DFT results

crystal  symmetry  case  method  remark  formation energy with Fermi level in mid gap [eV]
Cu1 F1 Se1 Sr1  P4/nmm, #129  Cr_Cu defect, growth conditions giving the lowest defect formation energy  r2SCAN with HSE06 band edges  -  1.57
α-GeTe  -  H_i defect, growth conditions giving the lowest defect formation energy  r2SCAN+rVV10 with HSE06 band edges  -  1.77
chalcopyrite ZnSiSb2  -  Zn_Si defect, growth conditions giving the lowest defect formation energy  r2SCAN+rVV10 with HSE06 band edges  further charges may be stable  -0.26
Mo1 O3  P63/m, #176  Li_i defect, in equilibrium with the host's decomposition products  r2SCAN with HSE06 band edges  further charges may be stable  -0.09